Simulation summary

Q: What does DFT (r2SCAN) give for a neutral Fe vacancy in NaFeO2 (P41212) (32-atom cell, from the pure elements) (remark: doubtful: it includes the strain energy of another functional's geometry)?
A: The defect formation energy is 6.66 eV.

Q: What does LAK give for a neutral lithium interstitial defect in B1 scandium arsenide (in the scandium-rich limit, using a cell of 32 atoms) (remark: doubtful: it includes the strain energy of another functional's geometry)?
A: The defect formation energy is 0.73 eV.

Q: What does rev-vdW-DF2 give for a neutral tungsten vacancy in WMoSe$_4$ (#187) (24-site supercell, all Δμ = 0 relative to the elemental phases)?
A: The defect formation energy is 4.60 eV.

Q: What does MACE-MPA-0 (machine-learned potential) give for neutral antisite tungsten on the tantalum sublattice in WTaS$_3$Se (#156) (24-site supercell, all Δμ = 0 relative to the elemental phases) (remark: doubtful: it includes the strain energy of another functional's geometry)?
A: The defect formation energy is 0.53 eV.

Task: estimate the DFT (PBE) result for a neutral hydrogen interstitial defect in ruthenium dioxide (RuO$_2$) (#136) (in the oxygen-rich limit, using a cell of 24 atoms) (remark: doubtful: it includes the strain energy of another functional's geometry).
Answer: defect formation energy 0.12 eV

Task: estimate the DFT (PBEsol) result for a neutral hydrogen interstitial defect in Al$_4$CuRu (#166) (24-site supercell, all Δμ = 0 relative to the elemental phases).
Answer: defect formation energy -0.10 eV

Task: estimate the SevenNet-0 (machine-learned potential) result for a neutral copper vacancy in face-centered cubic copper (27-site supercell, all Δμ = 0 relative to the elemental phases).
Answer: defect formation energy 0.93 eV
When Cu (fcc, Fm-3m) is measured, the vacancy formation energy is 1.28 eV.

Q: What does PBE+D3 give for a neutral aluminum vacancy in rhombohedral AlBiO$_3$ (#161) (40-site supercell, all Δμ = 0 relative to the elemental phases) (remark: doubtful: it includes the strain energy of another functional's geometry)?
A: The defect formation energy is 10.20 eV.

Q: What does PW91 give for a neutral tantalum vacancy (site 1 of 2) in Ta$_2$LiKO$_6$ (#146) (30-site supercell, all Δμ = 0 relative to the elemental phases) (remark: doubtful: it includes the strain energy of another functional's geometry)?
A: The defect formation energy is 15.96 eV.

Task: estimate the DFT (PBEsol) result for a neutral silicon vacancy (site 3 of 3) in ZrSi$_3$O$_8$ (#143) (36-site supercell, all Δμ = 0 relative to the elemental phases).
Answer: defect formation energy 14.85 eV

Task: estimate the DFT (PBE) result for neutral antisite magnesium on the zinc sublattice (next to 1 S and 3 Se) in Zn$_2$Mg$_2$S$_3$Se (#156) (32-site supercell, all Δμ = 0 relative to the elemental phases) (remark: doubtful: it includes the strain energy of another functional's geometry).
Answer: defect formation energy -1.08 eV

Q: What does DFT (LDA) give for a neutral oxygen vacancy in β-manganese dioxide (#136) (in the manganese-rich limit, using a cell of 24 atoms) (remark: doubtful: it includes the strain energy of another functional's geometry)?
A: The defect formation energy is 0.71 eV.